Ge2Si in Fm-3m / DFT-PBE / N(E) within ~0.2 eV of E$_F$: 0.525 states/eV per atom / mean carrier speed at the Fermi energy: 11.11 10⁵ m/s / second-order elastic constant C$_{11}$: 58.95 GPa / second-order elastic constant C$_{12}$: 56.76 GPa / second-order elastic constant C$_{44}$: -3.80 GPa
Au2InSn in P4mm, at 4 GPa / DFT-PBEsol / N(E) within ~0.2 eV of E$_F$: 0.327 states/eV per atom / mean carrier speed at the Fermi energy: 10.24 10⁵ m/s
SrPd$_5$ in P6/mmm / DFT-PBE / N(E) within ~0.2 eV of E$_F$: 0.861 states/eV per atom
Ir$_6$TaGeSi in P-6 / PW91 / N(E) within ~0.2 eV of E$_F$: 0.707 states/eV per atom
copper in I4/mmm / AM05 / N(E) within ~0.2 eV of E$_F$: 0.310 states/eV per atom
HgSiSb2 in P4/mmm / rev-vdW-DF2 / N(E) within ~0.2 eV of E$_F$: 0.417 states/eV per atom / mean carrier speed at the Fermi energy: 9.360 10⁵ m/s
Sr$_2$TiRuO$_6$ in I4/m / DFT-PBE / N(E) within ~0.2 eV of E$_F$: 0.559 states/eV per atom
Al$_2$PbSnO$_6$ in P4/mmm / vdW-DF-C09 / N(E) within ~0.2 eV of E$_F$: 0.352 states/eV per atom
O3-NaVS2 in R-3m / DFT (LDA) (remark: not the ground state) / N(E) within ~0.2 eV of E$_F$: 1.093 states/eV per atom / mean carrier speed at the Fermi energy: 0.898 10⁵ m/s / highest spin moment of any atom: 1.728 Bohr magnetons
Co$_3$Au$_3$Sn$_2$ in R-3m / DFT-PBEsol / N(E) within ~0.2 eV of E$_F$: 0.910 states/eV per atom / spin polarization near the Fermi level: -55.41 % / highest spin moment of any atom: 1.636 Bohr magnetons
hcp Ag in P63/mmc, started as hcp / PBE+D3(BJ) / N(E) within ~0.2 eV of E$_F$: 0.284 states/eV per atom / mean carrier speed at the Fermi energy: 12.97 10⁵ m/s
palladium in Fm-3m / DFT-PBE / N(E) within ~0.2 eV of E$_F$: 2.109 states/eV per atom / mean carrier speed at the Fermi energy: 2.956 10⁵ m/s
TaMoIrCo$_5$ in Amm2 / DFT-r2SCAN (remark: doubtful) / N(E) within ~0.2 eV of E$_F$: 0.546 states/eV per atom / spin polarization near the Fermi level: -15.35 % / highest spin moment of any atom: 1.137 Bohr magnetons
LaAg$_2$ in Imma, +3% equibiaxial strain in (010) / LDA (VWN) / N(E) within ~0.2 eV of E$_F$: 0.907 states/eV per atom
Fe7Co in Im-3m / DFT-r2SCAN / N(E) within ~0.2 eV of E$_F$: 0.657 states/eV per atom / spin polarization near the Fermi level: -61.86 % / highest spin moment of any atom: 2.736 Bohr magnetons
Pb3CGe2 in P3m1 / DFT-PBE / N(E) within ~0.2 eV of E$_F$: 0.278 states/eV per atom / polycrystalline shear modulus in the Voigt-Reuss-Hill approximation: 18.01 GPa / aggregate Young's modulus Y (VRH): 47.22 GPa / second-order elastic constant C$_{11}$: 64.45 GPa / second-order elastic constant C$_{12}$: 30.83 GPa / second-order elastic constant C$_{13}$: 26.07 GPa